First-principles data

Crystal & System & Theory & Remark & Result \\
\hline
NiSi thermal ALD (Ni(acac)2 → SiH2Cl2) on Ni/Si-terminated NiSi(111) & doses: 10 Pa for 2 s then 100 Pa for 10 s, with 5 s purges, acac: acetylacetonate & a mean-field microkinetic model on rev-vdW-DF2 (worse than guessing on published processes) & this model missed its lab check; growth from the precursor alone may be false; the model has no sink for the precursor's carbon, so any that stays limits growth; some by-products' volatility is assumed; saturation is unsure, as dense layers rebuild the surface; no growth of NiSi, with solid SiO2 favoured; that may be false, as this functional puts deposition too far uphill & net Ni deposition per ALD cycle at 100 °C 0.00 atoms/nm²; net Si deposition per ALD cycle at 100 °C 0.00 atoms/nm² \\
NiSi2 film grown by thermal ALD from successive Ni(PF3)4, SiCl4 and H2 exposures, in that order, on Si-terminated NiSi2(111) & doses: 10 Pa for 2 s then 100 Pa for 10 s then 100 Pa for 10 s, with 5 s purges & a mean-field microkinetic model on rev-vdW-DF2 (worse than guessing on published processes) & this model missed its lab check; no growth of NiSi2; that may be false, as this functional puts deposition too far uphill & net Ni deposition per ALD cycle at 100 °C 0.00 atoms/nm²; net Si deposition per ALD cycle at 100 °C 0.00 atoms/nm²; net Ni deposition per ALD cycle at 200 °C 0.00 atoms/nm²; net Si deposition per ALD cycle at 200 °C 0.00 atoms/nm²; net Ni deposition per ALD cycle at 300 °C 0.00 atoms/nm²; net Si deposition per ALD cycle at 300 °C 0.00 atoms/nm² \\